ωB97M-V/SMD//B3LYP-D4 predicts that the aqueous cleavage of the Si-O bond of SiF3-OSi(CH3)3 (a cluster model of a silylated oxide or low-k film) by water (helped by H3PO4) (3 further explicit waters, etchant at 1 mol/L, associative path) (remark: this method missed its lab check; in ωB97M-V/SMD it lies below a neighboring minimum, so is no barrier from that side) has a ΔG(separated reactants → TS2) at 25 °C (H transfer) of 25.6 kJ/mol.

scalar-relativistic PBE0 predicts that an isolated neutral Fe–Xe atom pair (lowest electronic state found, relative to the separate atoms) (remark: not checked against measurements) has an interaction energy ΔE_int at 0.7 Å of 664.2 eV, an interaction energy ΔE_int at 0.8 Å of 413.3 eV, an interaction energy ΔE_int at 0.9 Å of 260.4 eV, an interaction energy ΔE_int at 1 Å of 163.1 eV, an interaction energy ΔE_int at 1.1 Å of 105.0 eV and an interaction energy ΔE_int at 1.2 Å of 70.58 eV.

HSE06 on r2SCAN geometries predicts that an H atom (neighbours Ga at 1.67 Å (which has 3 O), In at 2.09 Å (4 O), In at 2.43 Å (5 O); nearest O at 2.52 and 2.60 Å) at an O vacancy holding one H (charge 0; as H on metal; the missing O was bonded to 3 In and 1 Ga; nearest metals In at 2.0 Å, Ga at 2.1 Å, In at 2.2 Å, In at 2.3 Å and Zn at 3.2 Å) in amorphous indium gallium zinc oxide with an atomic ratio of In:Ga:Zn = 3:1:2 (remark: a learned potential made the glass; it may ionize in a larger cell; this form is never the stable one in HSE06) has a s-like net spin within the atom's PAW radius of 0.025 electrons.

LDA predicts that Hf0.5Zr0.5O2 (polar orthorhombic Pca2₁) doped with Ca on 3.12% of the cation sublattice and charge-balanced by vacancies on 1.56% of O sites ((111) film at 0% biaxial strain, one quasi-random Zr16Hf15CaO63 cell, uniform polarization reversal with oxygen crossing the cation planes, through Pbcm) (remark: not checked against measurements) has a polarization switching barrier of 153.1 meV per formula unit, a total energy change on polarization reversal with the dopant configuration frozen of 0.5 meV per formula unit and a Psp (half the switching charge along c) of 65.8 μC/cm2.